Simulation summary

Formula; Space group; Case; Method; Remark; Result
ordered InP₀.₅As₀.₅(100) surface; Pca2₁, orthorhombic; 10.9 Å thick layer; r²SCAN; -; "mean distance to the nearest neighbour 2.541 Å; distance between the film's outermost nuclei 9.612 Å; shortest distance between two atoms 2.466 Å"
magnesium zinc tungsten oxide MgZn₂WO₆; R3, rhombohedral; neutral vacancy on the W sublattice, supercell of 40 atoms; RS-DDH; doubtful; calculated widest gap near the Fermi level 2.232 eV
1T-platinum ditelluride; -; -; HSE06; -; density of states within about 0.4 eV of the Fermi level 0.284 states/eV per atom
RbTlI2; R3m; -; r²SCAN; -; mean electron effective mass 0.39 m_e
SrRhGa intermetallic; P4/nmm, tetragonal; -; PET-MAD-S 1.6 (machine-learned potential); -; "elastic constant C44 26.01 GPa; Poisson's ratio (Hill average) 0.185; longitudinal speed of sound in a polycrystal 3.566 km/s; transverse speed of sound in a polycrystal 2.217 km/s; elastic Debye temperature 252.1 K"
orthorhombic strontium tin oxide(001) surface; Pnma, orthorhombic; 8.6 Å thick layer; r²SCAN; -; electron affinity 4.36 eV
ordered Ta₀.₂₅Nb₁.₇₅C; Cm, monoclinic; pair in the close arrangement; PBEsol; -; density of states within about 0.4 eV of the Fermi level 0.460 states/eV per atom
SnGe4Si; I-4m2; (100) surface, 4.1 Å film, hydrogen-capped; HSE06; -; "calculated smallest direct gap 2.233 eV; surface energy relative to the bulk and H2 molecules 0.247 J/m²"
Fe₂P₂O₇ (iron(II) diphosphate); -; slab cut parallel to the (010) plane, about 12 Å thick, with cobalt in place of the outermost iron; r²SCAN; -; calculated band gap 0.22 eV
yttrium bismuth oxide YBiO₃; C2/c, monoclinic; -; HSE06; -; "lattice constant a 10.44 Å; lattice constant b 6.247 Å; lattice constant c 10.64 Å"
Bi2SO6; C2/c; H substituting for O (site 1 of 3), 2.78% H; r²SCAN; -; net spin moment of the cell 1 μB
CaNi3Cu2; P6/mmm; -; HSE06; -; density of states within about 0.4 eV of the Fermi level 0.422 states/eV per atom
Mo₂Ir₅Pt intermetallic; Amm2, orthorhombic; neutral vacancy on the Mo sublattice (site 1 of 2), pure-element reservoirs, 32-atom supercell; HSE06; doubtful: it includes the strain energy of another functional's geometry; formation energy 2.08 eV
Ni₃AgCu₄ intermetallic; Pmm2, orthorhombic; Ag-site In, 1 out of 4; PBEsol; -; "density of states within about 0.4 eV of the Fermi level 0.910 states/eV per atom; net spin moment of the cell 0.000 μB; largest spin moment on one atom 0.000 μB"
orthorhombic CaZrO3; Pnma; Hf substituting for Ca, 1 in 8; MS-B86bl; doubtful: it includes the strain energy of another functional's geometry; substitution energy 3.59 eV
Co (cobalt metal); Fm-3m, cubic; (110) slab, 11.0 Å thick layer; PBEsol; -; "density of states within about 0.2 eV of the Fermi level 1.186 states/eV per atom; spin polarisation near the Fermi level -71.73 %; largest spin moment on one atom 1.819 μB"
indium aluminum arsenide InAl₂As₃; Cmc2₁, orthorhombic; (100) slab, 12.3 Å thick layer; HSE06; -; ionization energy 5.82 eV
BrCl (bromine(I) chloride); Cmcm, orthorhombic; -; vdW-DF; -; bulk modulus 8 GPa
YNiIn intermetallic; P-62m, hexagonal; (10-10) slab, 6.4 Å thick layer; r2SCAN+rVV10; -; surface energy 1.69 J/m2
TiBi₄ intermetallic; C2/c, monoclinic; -; r²SCAN; -; density of states within about 0.2 eV of the Fermi level 0.606 states/eV per atom
cesium indium vanadium chloride CsInVCl₆; P312, trigonal; (11-20) slab, 6.5 Å thick layer; r2SCAN+rVV10; not the ground state; ionization energy 5.01 eV
Mn₄FeNi₅ intermetallic; C2/m, monoclinic; (100) slab, 11.5 Å thick layer; HSEsol; -; net magnetic moment 2.40 μB/atom
Hf3TaSiGe; Aem2; -; PET-MAD-S 1.6 (machine-learned potential); -; bulk modulus 139 GPa
Hf₂Pd₃Ag intermetallic; P4mm, tetragonal; neutral vacancy on the Ag sublattice, pure-element reservoirs, 24-atom supercell; HSE06; doubtful: it includes the strain energy of another functional's geometry; formation energy 1.68 eV